DFT results

Ag2BeSiTe4 (space group I-4) by r2SCAN with spin-orbit coupling -> r²SCAN-calculated overall uniaxial share of spin polarisation at the valence band edge 50 %, spin splitting at the bottom of the conduction band with the r2SCAN meta-GGA 5 meV, r2SCAN k-linear spin-splitting coefficient at the CBM 0.26 eV Å, r2SCAN Rashba fraction of the CBM spin texture 76 %, single-axis share of the spin texture at the conduction band minimum in r²SCAN 73 %, overall weight of one spin axis in the CB-edge spin texture with the r2SCAN meta-GGA 47 %